DFT results

amorphous In-Zn-O with In:Zn = 5:1, O atom (neighbours In at 2.14 Å (which has 6 O), In at 2.15 Å (7 O), In at 2.19 Å (6 O), In at 2.26 Å (5 O)), defect-free, quenched sample 6, 1 eV broadening, energy scale calibrated to ZnO's measured peak
functional: r²SCAN with half a core hole
remark: such values missed their lab check; a learned potential made the glass
onset of the O K-edge absorption (where the cross-section reaches 0.25 Mb): 531.63 eV
centroid of the O K-edge absorption (over 528 to 548 eV): 538.37 eV
peak energy of the O K-edge absorption (1st of 2 peaks): 533.3 eV
peak energy of the O K-edge absorption (2nd of 2 peaks): 538.8 eV

amorphous In-Zn-O with In:Zn = 1:3, O atom (bonded to 4 Zn; to 1 In and 3 Zn without the defect; 3.93 Å from the defect) at an O vacancy holding one H (charge -1; as H on metal; the missing O was bonded to 2 In and 2 Zn; nearest metals Zn at 2.1 Å, In at 2.2 Å, In at 2.3 Å, Zn at 2.8 Å and Zn at 3.0 Å)
functional: r²SCAN
remark: not checked against measurements; a learned potential made the glass; it may ionize in a larger cell; metals trap two of the electrons, and in HSE06 such forms are almost never as stable as charge +1; without the cell's charged background, about 0.2 eV higher per unit of positive charge; with the core hole its sign may differ
initial-state O 1s binding-energy shift (relative to its element's mean in the defect-free film): -0.02 eV
initial-state O 1s binding-energy shift (relative to the same atom without the defect): -0.29 eV

fluorinated bixbyite In2O3(111), with 3.4 F per nm², ligand transfer F* + BCl3 → Cl* + BFCl2, which hands Cl to a top In atom (originally bonded to 3 O and 3 F), 1.78 nm² cell
functional: transition-state theory on RPBE//r²SCAN+rVV10
remark: r2SCAN+rVV10 missed its lab check on barriers; a higher saddle may lie on the way; a lower path may exist; the barrier may be largely the molecule's release from another site; the reagent may bind far more strongly at the surface's O
log10 of the rate constant of crossing the barrier in s⁻¹ (from the adsorbed state, 150 °C): -3.6
log10 of the rate constant of crossing the barrier in s⁻¹ (from the adsorbed state, 250 °C): -0.3
log10 of the rate constant of crossing the barrier in s⁻¹ (from the adsorbed state, 350 °C): 1.9

Al on Hf's site in a stack of monoclinic HfO2(010) between TiN(001) electrodes with 3.7 more O per nm², 8.4 Å from the electrode's outer plane at interface 1, in the monoclinic HfO2, at a site bonded to 7 O, 9.4×10¹³ per cm²
functional: LAK
remark: one site in one model; not checked against measurements
formation energy at the electrode's Fermi level (against fcc Al and hcp Hf): 2.57 eV